| Crystal | Space group | Theory | Remark | Result |
|---|---|---|---|---|
| hexagonal TiFeSb | P63mc, hexagonal | r²SCAN | - | mean atomic volume 17 Å^3/atom |
| (110)-oriented cubic ScVRu2 surface | Fm-3m, cubic | r²SCAN | - | E_surf 2.4 J/m^2 |
| cubic potassium trithioantimonate(III) | P213, cubic | r²SCAN+rVV10 | - | E_f -1.2 eV/atom |
| orthorhombic Rb6Cu3MnTa2Se4S8 | Fddd, orthorhombic | r²SCAN | the magnetic order is undecided | largest atomic magnetic moment 2.06 μB; magnetisation μ_0M 0.03 T; energy of the lowest non-ferromagnetic order relative to the ferromagnetic state 0.0 meV per magnetic atom |
| trigonal bismuth diselenide | P-3m1, trigonal | r²SCAN+rVV10 | - | calculated energy band gap 0.0 eV |
| monoclinic MnIn18Ga17As35Se | Pm, monoclinic | r²SCAN+rVV10 | - | E_f -0.4 eV/atom |
| orthorhombic HoPdGa2 | Cmcm, orthorhombic | r²SCAN | - | E_f -0.9 eV/atom |
| orthorhombic Mg30SnSe32 | Amm2, orthorhombic | HSE | - | calculated energy band gap 1.1 eV |
| Cu2Au2Te5Se | Pmmn | r²SCAN | - | magnetization M 0.0 μB per atom |
| L12 Ni3Pt | Pm-3m | r²SCAN | - | density 12.97 g/cm3; signed distance to the hull of all other phases (positive above) -10 meV atom⁻¹; E_coh 4.98 eV/atom; DOS(E_F) 1.28 per eV per atom |
| V4CoNi3Cu4 | Pm | r²SCAN | - | largest atomic magnetic moment 0.82 μB; magnetisation μ_0M 0.00 T; abs((N_↑ − N_↓)/(N_↑ + N_↓)) at E_F 0.00 % |
| triclinic Cd27Be6Ga2S35 | P1, triclinic | r²SCANh | - | calculated energy band gap 1.3 eV |